DFT results

* ilmenite-type ZnSiO3 [R-3]: DFT-r2SCAN net magnetic moment μ 0.00 μB/atom
* Ca3MoO6 [No. 148]: r2SCAN+rVV10 net magnetic moment μ 0.00 μB/atom
* MgNiGe2O6 [No. 15]: r2SCAN+U net magnetic moment μ 0.00 μB/atom
* Mn2Pt5Ga [No. 55]: DFT-r2SCAN net magnetic moment μ 0.00 μB/atom
* CdIn4As4Se [No. 8]: DFT-r2SCAN net magnetic moment μ 0.00 μB/atom
* CaMgAl [No. 74]: r2SCAN+rVV10 net magnetic moment μ 0.00 μB/atom
* Ti3PdZn2 [No. 99]: DFT-r2SCAN (remark: the magnetic order is undecided) net magnetic moment μ 0.04 μB/atom
* In2SiSe [No. 122]: r2SCAN+rVV10 net magnetic moment μ 0.00 μB/atom
* La4CoIn [No. 12]: r2SCAN+rVV10 net magnetic moment μ 0.00 μB/atom
* potassium calcium triiodide [No. 63]: DFT-HSE06 net magnetic moment μ 0.00 μB/atom
* brannerite-type thorium titanate: DFT-r2SCAN net magnetic moment μ 0.00 μB/atom
* GdPdIn [P-62m]: DFT-r2SCAN net magnetic moment μ 2.49 μB/atom
* SrGaAlTe4 [No. 125]: r2SCAN+rVV10 net magnetic moment μ 0.00 μB/atom
* TlPb3Se4 [No. 65]: r2SCAN+rVV10 net magnetic moment μ 0.00 μB/atom
* MgMnTi(PO4)3 [Cc]: r2SCAN+U net magnetic moment μ 0.22 μB/atom
* Ru5Rh4 [No. 139]: DFT-r2SCAN net magnetic moment μ 0.00 μB/atom
* Hf2CoPd [No. 12]: DFT-r2SCAN net magnetic moment μ 0.00 μB/atom
* orthorhombic perovskite yttrium orthoscandate: r2SCAN+rVV10 net magnetic moment μ 0.00 μB/atom
* copper(II) metavanadate [No. 2]: r2SCAN+U (remark: the magnetic order is undecided) net magnetic moment μ 0.00 μB/atom
* NbRh7 [Fm-3m]: DFT-r2SCAN net magnetic moment μ 0.00 μB/atom
* Fe2Pd5 [No. 139]: DFT-r2SCAN (remark: the magnetic order is undecided) net magnetic moment μ 1.14 μB/atom
* magnesium zirconium molybdate [No. 33]: HSEsol net magnetic moment μ 0.00 μB/atom
* UZr3N4 [No. 13]: DFT-r2SCAN (remark: the magnetic order is undecided) net magnetic moment μ 0.00 μB/atom
* La3MgN [No. 221]: r2SCAN+rVV10 net magnetic moment μ 0.00 μB/atom
* Y2W3Ge4 [No. 62]: DFT-r2SCAN net magnetic moment μ 0.00 μB/atom
* skutterudite iridium triarsenide: DFT-r2SCAN net magnetic moment μ 0.00 μB/atom
* CaAl2Si2-type BaCd2As2: r2SCANh net magnetic moment μ 0.00 μB/atom
* Nb2Se2S [P21/m]: r2SCAN+rVV10 net magnetic moment μ 0.00 μB/atom
* PrAgAs2 [P4/nmm]: r2SCAN+rVV10 (remark: 4f moments left out) net magnetic moment μ 0.00 μB/atom
* NiOsSb6 [No. 12]: r2SCAN+rVV10 net magnetic moment μ 0.00 μB/atom
* HfSeS [P3m1]: r2SCAN+rVV10 net magnetic moment μ 0.00 μB/atom
* Mg2Sn2AsP3 [No. 5]: DFT-HSE06 net magnetic moment μ 0.00 μB/atom